DFT results

Compound & Symmetry & Functional & Volume [Å³ per atom] \\
\hline
triclinic Al2InGa3As2N4 & No. 1 & DFT-PBEsol & 14.7 \\
InGaAlP3 & P3m1 & DFT-PBE & 22.7 \\